First-principles data

r²SCAN predicts that TlCu7S4 [P4/n] has an energy separation ΔE to the next valence band of 0.00 eV.